First-principles data

Q: What does WC give for a (111) film of Cl6 Rb2 Sb1 (thickness ≈ 12 Å, K substituted for the outermost Rb)?
A: The density of states within about 0.2 eV of the Fermi level is 0.372 states/eV per atom.